- tetragonal V3Au2 in No. 139: hybrid DFT (HSE06) near-Fermi-level density of states (DOS, window half-width ≈ 0.4 eV) 0.543 states/eV per atom
- tetragonal LaAg2Al2 in No. 129, neutral vacancy on the Al sublattice (5-fold site), 40-atom cell: r2SCAN+SOC near-Fermi-level density of states (DOS, window half-width ≈ 0.4 eV) 0.566 states/eV per atom
- orthorhombic WAl3 in No. 25, Mn replacing W, 1 in 8: DFT (PBEsol) near-Fermi-level density of states (DOS, window half-width ≈ 0.4 eV) 0.362 states/eV per atom, spin polarisation near the Fermi level -2.45 %, net spin magnetic moment per cell 2.112 μ_B, largest local spin magnetic moment μ_spin 2.180 μ_B
- monoclinic Ba4Au5Ge3 in No. 8, neutral vacancy on the Au sublattice (next to 3 Ge), 36-atom cell: DFT (r2SCAN) near-Fermi-level density of states (DOS, window half-width ≈ 0.4 eV) 0.386 states/eV per atom
- TiIr2Ga in P4/mmm: HSE03 near-Fermi-level density of states (DOS, window half-width ≈ 0.4 eV) 0.328 states/eV per atom
- orthorhombic MoVS3Se in No. 25, neutral vacancy on the S sublattice (site 2 of 3), 24-atom cell: rVV10 near-Fermi-level density of states (DOS, window half-width ≈ 0.4 eV) 0.523 states/eV per atom
- Ca2GaBi4 in I4/mmm, neutral Bi vacancy, 28-atom cell: hybrid DFT (HSE06) near-Fermi-level density of states (DOS, window half-width ≈ 0.4 eV) 0.329 states/eV per atom
- orthorhombic AgCu7 in No. 65, neutral vacancy on the Ag sublattice, 32-atom cell: DFT-LDA near-Fermi-level density of states (DOS, window half-width ≈ 0.4 eV) 0.298 states/eV per atom
- alpha-titanium in No. 194, Pt at a substitutional site, 1 in 36: MS1 near-Fermi-level density of states (DOS, window half-width ≈ 0.4 eV) 1.163 states/eV per atom
- rhombohedral MgY3Sc3Se8 in No. 166, neutral H in an interstitial position, 30-atom cell: DFT-LDA near-Fermi-level density of states (DOS, window half-width ≈ 0.4 eV) 0.320 states/eV per atom
- Rh5Ge7 in I4mm: MS0 near-Fermi-level density of states (DOS, window half-width ≈ 0.4 eV) 0.395 states/eV per atom
- inverse Heusler Mn2CoSb, neutral Co-on-Mn antisite defect (next to 4 Mn and 4 Sb), 32-atom cell: DFT (r2SCAN) (remark: doubtful: the cell may not be fully relaxed) near-Fermi-level density of states (DOS, window half-width ≈ 0.4 eV) 0.714 states/eV per atom, spin polarisation near the Fermi level -44.14 %, net spin magnetic moment per cell 60.94 μ_B, largest local spin magnetic moment μ_spin 3.744 μ_B
- tetragonal Au2InAl3 in No. 115, Mg replacing In, 1 in 4: HSEsol near-Fermi-level density of states (DOS, window half-width ≈ 0.4 eV) 0.266 states/eV per atom
- Hf3W3C4Si2 in P3m1, Nb substituting for Hf (site 2 of 3), 11.1% Nb: MS-B86bl (remark: doubtful: the cells may differ in a second way, such as a distortion that only some of them made, so their differences needn't come from the stated change) near-Fermi-level density of states (DOS, window half-width ≈ 0.4 eV) 0.370 states/eV per atom
- rhombohedral VHf2TaC4 in No. 166: DFT (r2SCAN) near-Fermi-level density of states (DOS, window half-width ≈ 0.4 eV) 0.319 states/eV per atom
- monoclinic Nb8NiPt3 in No. 12: DFT (PBEsol) near-Fermi-level density of states (DOS, window half-width ≈ 0.4 eV) 0.785 states/eV per atom, Hill-averaged shear modulus GH 72.66 GPa, Young's modulus (Voigt–Reuss–Hill average) 196.3 GPa, Γ-point frequency of the computational cell's topmost phonon branch 260.2 1/cm, mixing enthalpy with respect to Fmmm Nb2Pt and Fmmm Nb2Ni -1.781 meV per atom, Poisson's ratio νH in the Hill approximation 0.351
- cubic CrMn2Ni in No. 225: DFT (PBEsol) (remark: doubtful) near-Fermi-level density of states (DOS, window half-width ≈ 0.4 eV) 1.101 states/eV per atom, spin polarisation near the Fermi level -38.63 %, largest local spin magnetic moment μ_spin 2.394 μ_B
- tetragonal Ba3Sc2O7 in No. 139, neutral Li in an interstitial position, 60-atom cell: hybrid DFT (HSE06) (remark: doubtful: a missing or small moment may come from starting with too little spin, or none) near-Fermi-level density of states (DOS, window half-width ≈ 0.4 eV) 0.724 states/eV per atom
- monoclinic NbW3Se6Te2 in No. 6, Mo replacing W (site 1 of 3), 1 in 6: rMS-RPBEl near-Fermi-level density of states (DOS, window half-width ≈ 0.4 eV) 0.308 states/eV per atom
- tetragonal ScHf2Zn3 in No. 123: hybrid DFT (HSE06) near-Fermi-level density of states (DOS, window half-width ≈ 0.4 eV) 0.462 states/eV per atom
- Mg3Pt12Ag in P4/mmm, In substituting for Mg (site 1 of 2), 1 in 6: hybrid DFT (HSE06) near-Fermi-level density of states (DOS, window half-width ≈ 0.4 eV) 0.611 states/eV per atom
- tetragonal Sc2TiInO in No. 123, vanadium replacing Ti, 1 in 6: hybrid DFT (HSE06) near-Fermi-level density of states (DOS, window half-width ≈ 0.4 eV) 0.440 states/eV per atom, spin polarisation near the Fermi level 13.55 %, net spin magnetic moment per cell 14.4 μ_B, largest local spin magnetic moment μ_spin 2.282 μ_B
- monoclinic In2Al2N3Sb in No. 6, Si replacing N (site 3 of 6), 1 in 12: DFT (r2SCAN) near-Fermi-level density of states (DOS, window half-width ≈ 0.4 eV) 0.117 states/eV per atom
- PtTe in P63/mmc: DFT (r2SCAN) near-Fermi-level density of states (DOS, window half-width ≈ 0.4 eV) 0.535 states/eV per atom
- Sc2ZrAl5 in I4/mmm, neutral Zr vacancy, 32-atom cell: DFT (PBEsol) (remark: doubtful: it relaxed to a cell whose proportions differ from the given one's by over 8%) near-Fermi-level density of states (DOS, window half-width ≈ 0.4 eV) 0.543 states/eV per atom
- tetragonal CaLa2In in No. 123: TASK near-Fermi-level density of states (DOS, window half-width ≈ 0.4 eV) 0.763 states/eV per atom
- 6R-TaSe2 in R3m: LDA+U near-Fermi-level density of states (DOS, window half-width ≈ 0.4 eV) 0.581 states/eV per atom
- monoclinic FePd3Pt in No. 8: DFT (PBEsol) near-Fermi-level density of states (DOS, window half-width ≈ 0.4 eV) 1.117 states/eV per atom, spin polarisation near the Fermi level -24.11 %, Hill-averaged shear modulus GH 74.35 GPa, Young's modulus (Voigt–Reuss–Hill average) 199.7 GPa, Γ-point frequency of the computational cell's topmost phonon branch 213.1 1/cm, largest local spin magnetic moment μ_spin 3.253 μ_B
- 1T-tantalum disulfide, Y replacing Ta, 1 in 9: r2SCAN+rVV10 near-Fermi-level density of states (DOS, window half-width ≈ 0.4 eV) 0.435 states/eV per atom
- orthorhombic Y4As3Te in No. 47, Se replacing Te, 1 in 4: HSE12s near-Fermi-level density of states (DOS, window half-width ≈ 0.4 eV) 0.211 states/eV per atom
- monoclinic YCu2O4 in No. 15, Cd replacing Cu, 1 in 8: DFT (PBEsol) (remark: doubtful: it relaxed to a cell whose proportions differ from the given one's by over 8%) near-Fermi-level density of states (DOS, window half-width ≈ 0.4 eV) 0.330 states/eV per atom, spin polarisation near the Fermi level 21.26 %, net spin magnetic moment per cell 2.671 μ_B, largest local spin magnetic moment μ_spin 0.355 μ_B
- orthorhombic IrCoNi2Al4 in No. 25: MS-B86bl (remark: doubtful: the average over energy may be far from the value at the Fermi level itself, and can even change the other way) near-Fermi-level density of states (DOS, window half-width ≈ 0.4 eV) 0.456 states/eV per atom